First-principles data

Within r2SCAN, GdMo2SiC (Cmcm) is found to have a shear modulus of 74 GPa and a Young's modulus (Y) of 195 GPa. Within r2SCAN, LiCoAs (P-62m) is found to have a maximum local magnetic moment of 1.00 μ_B, a J_s of 0.00 T, a magnitude of the spin polarisation P at the Fermi energy of 0.0 % and an energetic preference for ferromagnetism over the lowest-lying alternative ordering of -14.1 meV per magnetic atom. Within r2SCAN, Mn2OSe (Pna21) is found to have an atomic volume of 17.6 Å³ per atom. potassium scandium tungstate (C2/m) was studied in r2SCAN, where its atomic volume equals 12.3 Å³ per atom.